S diffusion along the coincidence interface of Rh(111) with O-terminated α-quartz SiO2(0001), matched at 13:4 surface cells, rotated by 13.9°, SiO2 strained by -1.5% and -1.5% / DFT (PBEsol) (remark: the same calculation in r2SCAN missed its lab check; an idealized interface) / segregation energy from its most stable site in bulk Rh (negative if bound): -1.96 eV
HfZrO4 (HZO) (Pc), F–Y complex (F_{O}–Y_{Zr}), polar orthorhombic phase, Hf and Zr in alternate (001) planes, charge +1, spin 1/2, on the O site with 1 Hf and 2 Zr at a mean 2.11 Å, about C1 symmetry, nucleus: Y with 1 F at 2.20 Å and 6 O at 2.20 to 2.37 Å, part of the defect, 2.37 Å from the atom with the most spin / HSE06 hybrid DFT (remark: a lower, rearranged state exists; the isotropic part lacks core polarization) / isotropic ⁸⁹Y hyperfine coupling a: 1.63 MHz / axial ⁸⁹Y hyperfine coupling b (A∥ = a + 2b): -0.55 MHz
interstitial H in amorphous In-Si-Zn oxide (In:Si:Zn = 3:1:2), mean over samples / r2SCAN + transition-state theory (remark: a learned potential made the glass; the activation energy is too high, to judge by measurements on In-Ga-Zn oxides) / log10 of the defect's diffusivity in cm²/s (at 100 °C, Fermi level at the conduction band minimum, with trapping at charge -1): -17.4 / log10 of the defect's diffusivity in cm²/s (at 200 °C, Fermi level at the conduction band minimum, with trapping at charge -1): -14.1 / log10 of the defect's diffusivity in cm²/s (at 300 °C, Fermi level at the conduction band minimum, with trapping at charge -1): -11.9 / log10 of the defect's diffusivity in cm²/s (at 400 °C, Fermi level at the conduction band minimum, with trapping at charge -1): -10.4
free-standing wurtzite (P6_3mc) GaN(11-20) slab with 10 cation layers, 3 H2O adsorbed on each surface per 29 Å² cell / LDA on r2SCAN+rVV10 geometries (remark: not checked against measurements; sensitive to the arrangement of H) / magnitude of the difference between its faces' vacuum levels: 0.00 eV
bare Ir(111) substrate, ordered monolayer of the phosphonic acid C7H9O3P (R-PO(OH)2 → RPO3H* + ½ H2, R = benzyl), 5.24 molecules/nm², 2 per cell / r2SCAN+rVV10 on rev-vdW-DF2 geometries (remark: this kind of calculation missed its lab check; such changes were mostly too negative) / change in work function on coating: -2.26 eV
BN (F-43m), Pb on B's site, with the pure elements as reservoirs / HSE06 hybrid DFT (remark: not checked against measurements) / formation energy with Fermi level in mid gap: 14.53 eV / most stable charge with Fermi level in mid gap: 1 e / formation energy with Fermi level at valence band top (charge +1): 11.63 eV
a-In-Ga-O (cation ratio In:Ga = 1:5), O atom (neighbours Ga at 1.85 Å (which has 3 O), Ga at 1.86 Å (4 O), Ga at 1.97 Å (5 O); 2.76 Å from the defect) at interstitial H (charge -1; as H on metal; nearest metals Ga at 1.6 Å, In at 2.3 Å, Ga at 3.0 Å, In at 3.1 Å and Ga at 3.2 Å) / r2SCAN ΔSCF (remark: not checked against measurements; a learned potential made the glass; usually not the lowest form at this charge; without the cell's charged background, about 0.2 eV higher per unit of positive charge) / core-level O 1s binding-energy shift (relative to its element's mean in the defect-free film): 0.19 eV
4H-SiC(000-1) with one H on each top C atom, after adsorbing 12.2 H per nm², removal of one surface atom as SiH4(g), 0.98 nm² surface cell / RPBE//r2SCAN+rVV10 (remark: not checked against measurements; a rebuilt layer, which a real surface needn't reach; an upper bound; on the hexagonally stacked one of this polytype's two terraces) / removal energy (at the easiest site found, with any ligands taken from the surface): 3.11 eV
amorphous HfO2 with 6.7 OH groups/nm², surface Hf atom (bonded to 6 O; 1.7 Å below the adsorbate-free surface's top heavy atom; one of 3 alike) beside reacted SiH2 (turned into H3OSi (with OH from the slab, on O)), surface concentration Γ = 0.84 nm⁻² / r2SCAN ΔSCF on r2SCAN+rVV10 geometries (remark: its lab check passed, but had no case like this; one small patch, and a learned potential made the glass; other products may be lower; less sure for a transition metal in a compound) / initial-state part of the Hf 4f7/2 shift (relative to the substrate's own line): -0.16 eV
zincblende boron phosphide, Y-for-B substitution (Y_{B}), 1E20 defects/cm3 of charge +2, Y relaxes away from the ideal site, no phonon scattering by carriers, single-mode RTA, 300 K / r2SCAN + T-matrix and Boltzmann transport (remark: this method missed its lab check on dopants that give free carriers; rough, as its electronic state depends on the k-points; rough, as an atom is too loosely held to be harmonic; sensitive to a small gap between the defect's levels; its structure depends on the supercell's size) / phonon frequency (below which 50% of the heat is carried): 5.5 THz / phonon mean free path (below which 50% of the heat is carried): 74 nm
W54B36N10 in the amorphous state, liquid-quenched / r2SCAN on PBEsol geometries (remark: some light atoms bonded to each other; a learned potential made the glass) / density of states at the Fermi level: 0.37 states/(eV atom)
InP (indium phosphide) (F-43m), ordered alloy with Be substituting for 1 of 8 In atoms, cell formula In7BeP8, SG F-43m, charge 0, tensile axis [111], other σij = 0 / HSE06 on r2SCAN geometries (remark: not checked against measurements; a rough estimate, from a coarse k-mesh; earlier instabilities weren't tested) / ideal tensile strength (estimated at r2SCAN's peak strain): 10.9 GPa
amorphous phase of GeSe2, one CO2 molecule, single-cell bottleneck, center-to-nearest-atom distance 2.42 Å in the pristine glass, closest approach 2.83 Å between O and Se / r2SCAN+rVV10 (remark: a learned potential made the glass) / length of the hop over the barrier: 3.8 Å / largest net move of an atom of the glass in the hop over the barrier: 1.0 Å / barrier of that single hop from its shallower side (at coarser settings): 0.12 eV / barrier of that single hop from its deeper side (at coarser settings): 0.77 eV
Ge(111), with one H on each top Ge atom, etch step (*Ge)GeF3 + HF(g) + NH3(g) → *GeH + GeF4(g) + NH3(g) (HF breaking the last Ge-Ge back bond, with NH3 as the proton's relay; once the site has reacted with 2 HF), 1.25 nm² cell / r2SCAN+rVV10 (remark: the saddle covers only a later part of the step) / Ge-F distance at the transition state (a bond that the reaction forms): 1.70 Å / N-H distance at the transition state (a bond that the reaction forms): 1.02 Å / Ge-H distance at the transition state (a bond that the reaction forms): 1.80 Å / F-H distance at the transition state (a bond that the reaction breaks): 2.26 Å / N-H distance at the transition state (a bond that the reaction breaks): 1.34 Å / Ge-Ge distance at the transition state (a bond that the reaction breaks): 6.14 Å
zincblende gallium arsenide (F-43m), N interstitial defect (N_{i}), lowest-energy configuration for each charge state / HSE06 hybrid DFT (remark: the spin is unsure) / relaxation volume (charge +1, Fermi level at the valence band top): 12.3 Å³ / relaxation volume (charge +1, Fermi level at the conduction band bottom): 31.2 Å³ / slope of the formation energy with tensile biaxial strain in the (001) plane (charge +1, Fermi level at the valence band top, minimum over orientations): -140 meV/% / slope of the formation energy with tensile biaxial strain in the (001) plane (charge +1, Fermi level at the valence band top, maximum over orientations): 89 meV/% / slope of the formation energy with tensile strain under uniaxial stress along [110] (charge +1, Fermi level at the valence band top, minimum over orientations): -69 meV/% / slope of the formation energy with tensile strain under uniaxial stress along [110] (charge +1, Fermi level at the valence band top, maximum over orientations): 107 meV/%
SiH2F2* → SiH2F* + F* on Rh(100) / optB88-vdW//rev-vdW-DF2 (remark: the same calculation in rev-vdW-DF2 missed its lab check; the path may rise further; it probably has a faster way to split; only an estimate, as no saddle converged; a reactant or product has no intact minimum; further bonds break past the saddle) / energy of the transition state relative to the gas-phase reactant: -0.28 eV